Within r2SCAN+rVV10, the (0001) surface plane of Li2BaMg2Si2 (R-3m) is found to have a surface formation energy of 0.86 J/m^2.

The (01-11) surface of hexagonal La2O3 (P-3m1) was studied in r2SCAN+rVV10, where its surface formation energy equals 0.94 J/m^2.